Ca3HgF8 (Pm-3m) was studied in PET-MAD-S 1.6 (machine-learned potential), where its polycrystalline shear modulus in the Voigt-Reuss-Hill approximation equals 36.15 GPa, its Hill Young's modulus EH equals 95.38 GPa, its frequency of the highest optical mode at Γ in the computed cell equals 387.7 cm-1, its ΔE_mix vs. Fm-3m CaF2 and Fm-3m HgF2 equals -3.104 meV atom⁻¹, its Voigt-Reuss-Hill Poisson ratio ν_VRH equals 0.319 and its aggregate compressional wave velocity VP equals 5.343 km/s. SnHf2SSe5 (No. 8) was studied in PET-OMat-S+D3(BJ) (machine-learned potential), where its polycrystalline shear modulus in the Voigt-Reuss-Hill approximation equals 20.47 GPa, its Hill Young's modulus EH equals 51.22 GPa and its Voigt-Reuss-Hill Poisson ratio ν_VRH equals 0.251.